Computed values

## As1 B4 N1 P2 (Pmm2)
HSEsol results
calculated band gap: 0.2 eV

## Ag1 Au1 Cl6 Cs2 (I4/mmm), +2.4% [001] uniaxial strain, lateral dimensions fixed
B3LYP results
calculated band gap: 1.6 eV

## Mg3 Pb1 S6 Zn2 (P1)
DFT (r2SCAN) results
calculated band gap: 2.2 eV

## Al1 Mg2 O6 V1 (R3)
PBEsol+DMFT results
calculated band gap: 2.7 eV

## Au1 Cu1 K2 Se2 (C2/m), -0.75% equibiaxial strain in (010)
DFT (PBEsol) results
calculated band gap: 1.2 eV

## lead(II) zirconate (Amm2), +4.5% [100]/[010] shear strain
hybrid DFT (HSE06) results
calculated band gap: 3.6 eV

## B1 Ga5 N5 P1 (Cm)
vdW-DF2 results
calculated band gap: 0.0 eV

## Cr1 Mn6 Mo2 Si3 (C2/m)
hybrid DFT (HSE06) results
calculated band gap: 0.0 eV

## Ag3 Au1 Hg2 O8 (P1̄), +2% strain applied along the [100] axis
hybrid DFT (HSE06) results
calculated band gap: 2.0 eV

## Pd2AuTe6 (P-31m), -1.2% biaxial strain in the (0001) plane
DFT (PBEsol) results
calculated band gap: 0.0 eV

## In2Al4PSb5 (Cm), -3.6% biaxial strain in the (001) plane, other dimensions held
hybrid DFT (HSE06) results
calculated band gap: 1.2 eV

## Fe1 Mg5 Ni2 O8 (P4/mmm)
OFR2 results
remark: not the ground state
calculated band gap: 0.0 eV

## CH₃Cl (P2₁/c), at p = 4 GPa
DD-r2SCANH results
calculated band gap: 8.8 eV

## C4 Si1 Ta2 Zr1 (R3m)
hybrid DFT (HSE06) results
calculated band gap: 0.0 eV

## xenon(IV) fluoride (I4/m), +1.5% [001]/[110] shear strain
rVV10 results
calculated band gap: 2.9 eV

## Hf1 Ni6 Sb1 (P4/mmm)
DFT (r2SCAN) results
calculated band gap: 0.0 eV

## In2TiF6 (P-3m1), +1.6% uniaxial strain along [1-100]
hybrid DFT (HSE06) results
calculated band gap: 4.0 eV

## ordered In₀.₅Ga₀.₅P (P3m1), -1.5% equibiaxial strain in (0001)
WC results
calculated band gap: 0.6 eV
observed: In0.5Ga0.5P (phase not stated): band gap = 1.83 eV (p-type)

## Ag2 C2 N2 O1 S1 (Pm)
PBEsol+D3 results
calculated band gap: 1.9 eV

## I2 K1 Tl1 (R3̄m), at p = 2 GPa
DD-RSH-CAM results
calculated band gap: 4.4 eV

## Cu2 Se3 Si1 (P2₁/c), -1.5% equibiaxial strain in (001)
M11 results
remark: doubtful: the k-points may have missed a band edge, or a crossing of bands
calculated band gap: 6.6 eV

## As2 Cu1 O6 (P1̄)
CAM-B3LYP results
calculated band gap: 7.2 eV

## Pb2 S5 Zn3 (R3m), at p = 1.5 GPa
hybrid DFT (HSE06) results
calculated band gap: 1.3 eV

## Fe5 Ni1 Pt4 (P4/mmm)
rev-vdW-DF2 results
calculated band gap: 0.0 eV